Calculations on a (114)-oriented surface of CaBeO2 in No. 122 with r2SCAN meta-GGA yield a surface energy per unit area of 0.87 J/m^2.
With r²SCAN+rVV10, we obtain for the (20-1) surface of V3O7(OH) in P21/m a surface energy per unit area of 0.30 J/m^2.